Simulation summary

## one Zn atom on free-standing monolayer 1H-WS2 with two S vacancies, one in each face and as close as they can be, where it lands
r2SCAN+rVV10 results
remark: this method missed its lab check
distance from the sheet's mid-plane: 3.76 Å

## single Sr atom on unsupported graphene with a 5-7-7-5 Stone-Wales defect, at its adsorption site
r2SCAN+rVV10 results
remark: this method missed its lab check
distance from the sheet's mid-plane: 2.06 Å

## single Pd atom on unsupported graphene with a 5-7-7-5 Stone-Wales defect, at the highest point of the minimum-energy path through the sheet
r2SCAN+rVV10 results
remark: the highest hop lies on one face, not in the crossing
distance from the sheet's mid-plane: 1.49 Å
Bader charge of Pd: 0.39 e
Hirshfeld moment of Pd: 0.27 μB
net spin moment: 2 μB
shortest Pd-C distance: 1.93 Å
deformation energy of the sheet: 7.09 eV

## one Cu atom on free-standing graphene with a single C vacancy under 6% biaxial tensile strain, at the highest point of the minimum-energy path through the sheet
r2SCAN+rVV10 results
distance from the sheet's mid-plane: 0.00 Å
Bader charge of Cu: 0.65 e
Hirshfeld moment of Cu: 0.76 μB
net spin moment: 3 μB
shortest Cu-C distance: 1.82 Å
deformation energy of the sheet: 0.18 eV

## lone calcium (Ca) atom on free-standing monolayer hexagonal BN with a single B vacancy whose 3 surrounding atoms are O-substituted, at its adsorption site
r2SCAN+rVV10 results
remark: this method missed its lab check
distance from the sheet's mid-plane: 2.07 Å

## one Cr atom on freestanding single-layer h-BN with an isolated B monovacancy, at the highest point of the minimum-energy path through the sheet
r2SCAN+rVV10 results
distance from the sheet's mid-plane: 0.32 Å
Bader charge of Cr: 1.48 e
Hirshfeld moment of Cr: 2.75 μB
net spin moment: 3 μB
shortest Cr-N distance: 1.77 Å
deformation energy of the sheet: 0.86 eV

## one Mg atom on free-standing monolayer h-BN with a four-atom hole (one N and its three neighbours), where it lands
r2SCAN+rVV10 results
remark: this method missed its lab check
distance from the sheet's mid-plane: 0.00 Å

## Zn adatom on a free-standing 1T-PtSe₂ monolayer with a nearest-neighbour Se divacancy across the layer, one vacancy in the top and one in the bottom face, at its adsorption site
r2SCAN+rVV10 results
remark: this method missed its lab check
distance from the sheet's mid-plane: 1.08 Å

## single Pb atom on freestanding graphene with a four-atom vacancy (one C atom and its three neighbours missing), at its adsorption site
r2SCAN+rVV10 results
remark: this method missed its lab check
distance from the sheet's mid-plane: 2.21 Å

## one Ag atom on free-standing pristine monolayer 1T-SnS2, at the transition state for passing through
r2SCAN+rVV10 results
distance from the sheet's mid-plane: 0.13 Å
Bader charge of Ag: 0.29 e
shortest Ag-S distance: 2.42 Å
shortest Ag-Sn distance: 2.58 Å
deformation energy of the sheet: 2.99 eV

## individual K atom on free-standing graphene with a pore-6 defect (six atoms of one ring removed), its 6 edge atoms each decorated with a single F, at its adsorption site
r2SCAN+rVV10 results
remark: this method missed its lab check
distance from the sheet's mid-plane: 2.58 Å

## one Ag adatom on freestanding monolayer h-BN with a single V_B, in-plane lattice expanded by 4% biaxially, at its adsorption site
r2SCAN+rVV10 results
remark: this method missed its lab check
distance from the sheet's mid-plane: 1.15 Å

## one Sn atom on free-standing monolayer 1H-MoS2 with two S vacancies, one in each face and as close as they can be, where it lands
r2SCAN+rVV10 results
remark: this method missed its lab check
distance from the sheet's mid-plane: 2.41 Å

## individual Co atom on a free-standing 1H-WS₂ membrane with a single-atom W vacancy, at its adsorption site
r2SCAN+rVV10 results
remark: this method missed its lab check
distance from the sheet's mid-plane: 0.00 Å

## one F atom on free-standing monolayer h-BN with a four-atom hole (one N and its three neighbours) whose 6 rim atoms are replaced by O, where it lands
r2SCAN+rVV10 results
distance from the sheet's mid-plane: 1.75 Å
Bader charge of F: -0.85 e
magnetic moment in the PAW sphere of F: 0.01 μB
shortest distance from the guest F to the sheet's B: 1.40 Å
largest displacement of an atom of the sheet: 0.68 Å
net spin moment: 1 μB

## single Sn adatom on a free-standing pristine 1H-MoTe₂ monolayer, at the highest point of the minimum-energy path through the sheet
r2SCAN+rVV10 results
remark: the top is a crossing of two electronic states
distance from the sheet's mid-plane: 1.00 Å
Bader charge of Sn: 0.54 e
Hirshfeld moment of Sn: 0.03 μB
net spin moment: 0 μB
shortest Sn-Te distance: 2.63 Å
shortest Sn-Mo distance: 2.67 Å